compound; symmetry; case; method; remark; result
4H-SiC; P6₃mc; P_Si–V_C, 4H polytype, charge +2, spin 1/2, on the quasi-cubic site of C and the quasi-cubic site of Si, about C3v symmetry, nucleus: C with 4 Si at 1.87 to 1.89 Å, 4.34 Å from the atom with the most spin, mean of 6 alike; r2SCAN on HSE06 geometries; in a test radical the isotropic part was over 25% off the all-electron value; "¹³C Fermi contact term a 3.29 MHz; dipolar ¹³C hyperfine coupling constant T (A∥ = a_iso + 2T) 0.73 MHz"
C; Fd3̄m; Mg_C, charge -1, spin 1/2, about C3v symmetry, nucleus: C with 3 C at 1.48 to 1.49 Å and 1 Mg at 1.83 Å, 3.03 Å from the atom with the most spin, mean of 3 alike; DD-PBE0 on HSE06 geometries; -; "¹³C Fermi contact term a 6.12 MHz; dipolar ¹³C hyperfine coupling constant T (A∥ = a_iso + 2T) 5.93 MHz; net spin within the atom's Voronoi cell 0.044 electrons"